Calculated properties

[r2SCAN] Ga4RuNi2La (R-3m, no. 166), Mössbauer hyperfine parameters of 99Ru: isomer shift (IS) at the Ru site relative to Ru metal = -0.51 mm/s, eQV_zz(Ru) = -0.13 mm/s, zz component of the Ru electric-field-gradient tensor in its principal axis system = -1.67 ×10²¹ V/m², asymmetry parameter of the electric field gradient at Ru = 0.00
[r2SCAN] Ag2RuY8 (C2/m, no. 12), Mössbauer hyperfine parameters of 99Ru: isomer shift (IS) at the Ru site relative to Ru metal = 0.08 mm/s, eQV_zz(Ru) = -0.53 mm/s, zz component of the Ru electric-field-gradient tensor in its principal axis system = -6.88 ×10²¹ V/m², asymmetry parameter of the electric field gradient at Ru = 0.30
[r2SCAN] AlRuMnNb (F-43m, no. 216), Mössbauer hyperfine parameters of 99Ru: isomer shift (IS) at the Ru site relative to Ru metal = -0.10 mm/s, eQV_zz(Ru) = 0.10 mm/s, zz component of the Ru electric-field-gradient tensor in its principal axis system = 1.31 ×10²¹ V/m², asymmetry parameter of the electric field gradient at Ru = 0.00
[r2SCAN] RuMgSi (I4mm, no. 107), Mössbauer hyperfine parameters of 99Ru: isomer shift (IS) at the Ru site relative to Ru metal = -0.39 mm/s, eQV_zz(Ru) = -0.15 mm/s, zz component of the Ru electric-field-gradient tensor in its principal axis system = -1.88 ×10²¹ V/m², asymmetry parameter of the electric field gradient at Ru = 0.00
[r2SCAN] RhRuY (Imma, no. 74), Mössbauer hyperfine parameters of 99Ru: isomer shift (IS) at the Ru site relative to Ru metal = 0.15 mm/s, eQV_zz(Ru) = 0.73 mm/s, zz component of the Ru electric-field-gradient tensor in its principal axis system = 9.40 ×10²¹ V/m², asymmetry parameter of the electric field gradient at Ru = 0.45
[r2SCAN] WFeRuIr (Pmmm), 99Ru Mössbauer spectrum: isomer shift (IS) at the Ru site relative to Ru metal = -0.05 mm/s, eQV_zz(Ru) = 0.35 mm/s, zz component of the Ru electric-field-gradient tensor in its principal axis system = 4.50 ×10²¹ V/m², asymmetry parameter of the electric field gradient at Ru = 0.24
[r2SCAN] Zr4RuCu (Cmmm), 99Ru Mössbauer spectrum: isomer shift (IS) at the Ru site relative to Ru metal = 0.19 mm/s, eQV_zz(Ru) = -0.25 mm/s, zz component of the Ru electric-field-gradient tensor in its principal axis system = -3.20 ×10²¹ V/m², asymmetry parameter of the electric field gradient at Ru = 0.13
[r2SCAN] TaMnRu2 (Fm-3m), 99Ru Mössbauer spectrum: isomer shift (IS) at the Ru site relative to Ru metal = -0.12 mm/s, eQV_zz(Ru) = 0.11 mm/s, zz component of the Ru electric-field-gradient tensor in its principal axis system = 1.44 ×10²¹ V/m², asymmetry parameter of the electric field gradient at Ru = 0.00
[r2SCAN] Rh12RuFe3 (P4/mmm, no. 123), Mössbauer hyperfine parameters of 99Ru: isomer shift (IS) at the Ru site relative to Ru metal = -0.08 mm/s, eQV_zz(Ru) = -0.03 mm/s
[r2SCAN] PtRh2Ru (P4/mmm, no. 123), Mössbauer hyperfine parameters of 99Ru: isomer shift (IS) at the Ru site relative to Ru metal = 0.00 mm/s, eQV_zz(Ru) = -0.13 mm/s, zz component of the Ru electric-field-gradient tensor in its principal axis system = -1.73 ×10²¹ V/m², asymmetry parameter of the electric field gradient at Ru = 0.00
[r²SCAN+rVV10] RuSrGe (P4/nmm, no. 129), Mössbauer hyperfine parameters of 99Ru: isomer shift (IS) at the Ru site relative to Ru metal = -0.46 mm/s, eQV_zz(Ru) = 0.58 mm/s, zz component of the Ru electric-field-gradient tensor in its principal axis system = 7.54 ×10²¹ V/m², asymmetry parameter of the electric field gradient at Ru = 0.00
[r2SCAN] BaNiRu2O8 (C2/m), 99Ru Mössbauer spectrum: isomer shift (IS) at the Ru site relative to Ru metal = 0.41 mm/s, eQV_zz(Ru) = 0.33 mm/s, zz component of the Ru electric-field-gradient tensor in its principal axis system = 4.26 ×10²¹ V/m², asymmetry parameter of the electric field gradient at Ru = 0.22